{"compound": "manganese iron boride (MnFe₁₁B₂₄)", "space_group": "#6", "method": "DFT-r2SCAN", "formation energy [eV per atom]": -0.13}
{"compound": "SrFeSi₂O₆", "space_group": "#87", "method": "r²SCAN+U", "net magnetic moment [μB per atom]": 0.00}
{"compound": "calcium tin selenide (CaSn₃Se₄)", "space_group": "#221", "system": "(1 1 0) surface plane", "method": "r²SCAN+rVV10", "surface energy [J/m²]": 0.44}
{"compound": "Cs₂K₂LiInSn₃", "space_group": "#9", "method": "DFT-HSE06", "calculated least direct gap [eV]": 1.25, "calculated band gap with spin-orbit coupling [eV]": 1.19}
{"compound": "cobalt tin tungsten oxide (CoSnWO₆)", "space_group": "#113", "method": "r²SCAN+U+rVV10", "density [g/cm³]": 7.48, "energy above competing phases [meV/atom]": 32}
{"compound": "strontium nickel silicide (SrNi₅Si₃)", "space_group": "#63", "method": "DFT-r2SCAN", "density [g/cm³]": 6.12, "energy above competing phases [meV/atom]": -44, "cohesive energy [eV/atom]": 4.93, "states at Fermi level [per eV per atom]": 0.44}
{"compound": "Cs6MgGe6Si2", "space_group": "Fmm2", "method": "DFT-HSE06", "calculated band gap [eV]": 1.93}
{"compound": "Ti₄BN₂", "space_group": "#63", "method": "DFT-r2SCAN", "density [g/cm³]": 4.98, "energy above competing phases [meV/atom]": 26, "cohesive energy [eV/atom]": 6.37, "states at Fermi level [per eV per atom]": 0.36}
{"compound": "LiMg2AlTe4", "space_group": "I-42m", "method": "r²SCAN+rVV10", "shear modulus [GPa]": 14, "Young's modulus [GPa]": 36}
{"compound": "Na-In compound Na₃In₂", "space_group": "#213", "method": "DFT-r2SCAN", "shear modulus [GPa]": 10, "Young's modulus [GPa]": 26}
{"compound": "BaMnNi₃ZnGaGeAs", "space_group": "#129", "method": "DFT-r2SCAN", "volume [Å³ per atom]": 17.3}
{"compound": "holmium iron germanide (HoFe₂Ge₂)", "space_group": "#139", "method": "DFT-r2SCAN", "volume [Å³ per atom]": 16.5}